Computed values

Crystal & Space group & Method & Volume [Å³/atom] \\
\hline
C2 Ga1 Nb4 P1 & P$\bar{6}$m2 & optPBE-vdW & 14.3 \\